First-principles data

We ran DFT-PBE on the (100) face of TiPdSi$_2$ (P2$_1$/m, monoclinic) (9.7 Å film) (remark: doubtful: it includes the strain energy of another functional's geometry) and found that its E$_{surf}$ is 1.24 J/m2. We ran PET-OMat-S (machine-learned potential) on the (100) face of TiVO$_4$ (Cmmm, orthorhombic) (6.4 Å film) and found that its E$_{surf}$ is 0.25 J/m2. When the (010) face of nickel monosilicide (Pmmn, orthorhombic) (4.9 Å film) is calculated with DFT-r2SCAN, the E$_{surf}$ is 1.80 J/m2. We ran DFT-PBE on the (11-20) face of NaMoO$_2$ (R-3m, rhombohedral) (4.2 Å film) (remark: doubtful: it includes the strain energy of another functional's geometry) and found that its E$_{surf}$ is 1.13 J/m2. When the (10-10) face of HfZr$_2$N$_3$ (P-3m1, trigonal) (11.1 Å film) is calculated with DFT-PBEsol, the E$_{surf}$ is 2.79 J/m2. When the (11-20) surface of RhCo (R-3m) (5.3 Å film) is calculated with DFT-PBE, the E$_{surf}$ is 2.22 J/m2. We ran SevenNet-l3i5 (machine-learned potential) on the (11-20) face of Hf$_4$C$_3$N (R-3m, rhombohedral) (6.6 Å film) and found that its E$_{surf}$ is 2.88 J/m2. When the (001) face of barium monosilicide (Cmcm, orthorhombic) (4.1 Å film) is calculated with DFT-PBEsol, the E$_{surf}$ is 0.63 J/m2. We ran DFT-PBEsol on the (100) surface of NbWSi4 (C2/m) (8.0 Å film) and found that its E$_{surf}$ is 2.33 J/m2. When the (10-10) face of hexagonal iron telluride (P6$_3$/mmc, hexagonal) (14.3 Å film) is calculated with DFT-PBE, the E$_{surf}$ is 0.58 J/m2. When the (110) face of zinc telluride (8.5 Å film) is calculated with DFT (LDA), the E$_{surf}$ is 0.43 J/m2. In experiments on it, the surface energy is 0.56 J/m² ((110) face, fracture energy, fracture experiments). When the (001) face of WMo$_2$ (I4/mmm, tetragonal) (18.8 Å film) is calculated with EAM (force field), the E$_{surf}$ is 2.36 J/m2. When the (11-20) face of MgIn$_2$TiN$_4$ (P-6m2, hexagonal) (8.8 Å film) is calculated with PET-OMat-S (machine-learned potential), the E$_{surf}$ is 1.23 J/m2. We ran DFT-PBE on the (001) surface of C49 HfSi2 (Cmcm) (3.6 Å film) (remark: doubtful: it includes the strain energy of another functional's geometry) and found that its E$_{surf}$ is 1.68 J/m2. We ran DFT-PBEsol on the (100) face of aluminum phosphate (I-4, tetragonal) (5.1 Å film) and found that its E$_{surf}$ is 0.55 J/m2. We ran PET-OMat-S+D3(BJ) (machine-learned potential) on the (010) face of Sc$_4$AlN$_5$ (Immm, orthorhombic) (8.9 Å film) and found that its E$_{surf}$ is 1.61 J/m2.